DFT results

Crystal; Space group; Functional; Remark; Result
monoclinic NbSTe; Cm; r2SCAN+rVV10; -; "shortest S–X distance (X in the first shell) 2.418 angstrom; largest S–ligand distance in the first coordination shell 2.526 angstrom"
monoclinic ordered ZrMoSi0.25Ge0.75; Pm; r2SCAN+SOC; -; volume 17 Å^3/atom
tetragonal CuRu2Co; P4/mmm; DFT-PBEsol; -; formation energy per atom 0.3 eV per atom
tetragonal AgZrHf; I4mm; DFT-HSE06; -; "average DOS within approximately ±0.2 eV of the Fermi level 0.326 states/eV per atom; average electron speed at the Fermi level 5.593 10⁵ m/s"
Ba4PbSeI2; P2/m; rSCAN; doubtful: it includes the strain energy of another functional's geometry; formation energy per atom -1.7 eV per atom
trigonal Ti2VSi2C5; P3m1; AM05; -; formation energy per atom 0.0 eV per atom
monoclinic ordered Fe5Sn0.5Si0.5; C2/m; DFT-r2SCAN; -; "calculated density 7.909 g/cc; mean nearest-neighbour distance 2.455 angstrom; unit-cell parameter a 8.290 angstrom; b 8.352 angstrom; c-axis lattice parameter 4.744 angstrom; cell angle beta (conventional cell) 115.6 deg"
monoclinic C16H28CuN2O2; C2/c; HSE06+D3(BJ); -; maximum spin magnetic moment on a single atom 0.691 Bohr magnetons